Calculations on GeRb<sub>2</sub>Se<sub>3</sub> (C2/m, no. 12) with a fit to the RPA's screening (on r2SCAN's bands) yield a screening wave vector of 1.15 Å⁻¹.

With r2SCAN+rVV10, we obtain for Cr<sub>5</sub>S<sub>8</sub> (C2/m, no. 12) (remark: the magnetic order is undecided) a net magnetic moment μ of 0.62 μ_B/atom.

Calculations on As<sub>4</sub>Be<sub>2</sub>GeSn (I-4, no. 82) with strained cells' stresses (r2SCAN) yield a P-wave modulus (AMSET input) of 140 GPa.

Calculations on Gd<sub>6</sub>O<sub>12</sub>Te (R-3, no. 148) with HSE06, on the structure from r2SCAN, of the electrons alone, at long wavelengths yield a refr. index of 1.960 and a birefringence Δn of 0.024.

Calculations on Ga<sub>2</sub>P<sub>4</sub>Sr<sub>3</sub>(101) surface (C2/c, no. 15) with r2SCAN+U yield an E<sub>vac</sub> − E<sub>VBM</sub> of 3.86 eV.

Calculations on pyrochlore yttrium pyrogermanate with r2SCAN yield a mass per unit volume of 5.93 g/cm3, a ΔE vs. competing phases of -48 meV/atom and an atomisation energy per atom of 6.12 eV/atom.

With r2SCAN, we obtain for NdBiTe (P4/nmm) (remark: 4f moments left out) a net magnetic moment μ of 0.00 μ_B/atom.

With r2SCAN+D4, we obtain for CF<sub>2</sub>Tb<sub>2</sub> (P-3m1, no. 164) a mass per unit volume of 8.26 g/cm3 and a ΔE vs. competing phases of -97 meV/atom.

With r2SCAN, we obtain for Nb<sub>4</sub>O<sub>6</sub>Sr (P4/mmm, no. 123) a mean imaginary relative permittivity ε″ due to interband transitions in the 800–2500 nm range of 16.4, a mean absorption cross section per unit volume of a small sphere in water at wavelengths from 700 to 1350 nm of 8.5 μm² per μm³ and a mean absorption cross section per unit volume of a small sphere in water at wavelengths from 400 to 700 nm of 22.2 μm² per μm³.

With r2SCAN+rVV10, we obtain for Cu<sub>2</sub>S<sub>5</sub>Sr<sub>2</sub>Zr (C2/m, no. 12) a shear modulus G of 37 GPa and a Young's modulus E of 93 GPa.

Calculations on the (100) surface of GeTe (Pnma) with r2SCAN+rVV10 yield a surface energy σ of 0.23 J/m2.

With r2SCAN+rVV10, we obtain for Ag2In2TeS3 (C2) an atomic volume of 26.2 Å³ per atom.